According to r²SCAN+rVV10, RbCO2N6 (P-1) has a formation energy of -0.06 eV/atom.
At the hybrid DFT (HSE06) level, silver zinc phosphate (P2₁/c, monoclinic) shows a calculated least direct gap of 3.68 eV.